With MACE-MPA-0 (machine-learned potential), we obtain for the (010) surface of InGa2N3 (Imm2) (20.0 Å film) a surface energy of 1.45 J/m².
Calculations on LiAgReI6 (R3) with HSE06@PBE yield a magnetic moment of 0.33 μB per atom.
With DFT-PBE, we obtain for ordered Ba0.5Sr0.5F2(100) surface (Pmn2_1) (6.0 Å film) a theoretical smallest direct gap of 5.871 eV.
With TPSS, we obtain for LaLuTaNbO8 (P2) (remark: doubtful: it includes the strain energy of another functional's geometry) a formation energy of -3.15 eV per atom.
Calculations on Sn3S2Se4 (C2/m) with DFT-PBE (remark: doubtful) yield a hole mass (harmonic mean over directions) of 1.024 m_e.
With PBE+rVV10L, we obtain for Sb substituting for Ge (site 3 of 9) in Ge9Si (Cm) (1 in 27) (remark: doubtful: it includes the strain energy of another functional's geometry) a substitution energy of 0.77 eV.
Calculations on Cu4Al3(11-20) surface (R-3m) (6.7 Å film) with DFT-PBE yield a work function of 4.03 eV.
Calculations on SrCu2Ga (R-3m) with PBE+D3(BJ) (remark: doubtful: it includes the strain energy of another functional's geometry) yield a formation energy of -0.19 eV per atom.